Calculated properties

crystal & system & method & Hirshfeld atomic charge of Zr [e] & q_Hirshfeld per F atom [e] & Hirshfeld atomic charge of Cl [e] & Hirshfeld ρ_s(Zr) & Hirshfeld spin population per F atom & Hirshfeld ρ_s(Cl) \\
\hline
gaseous ZrF2Cl & name: chlorodifluorozirconium & ωB97X-D3(BJ) & 0.77 & -0.28 & -0.22 & 0.97 & 0.01 & 0.01 \\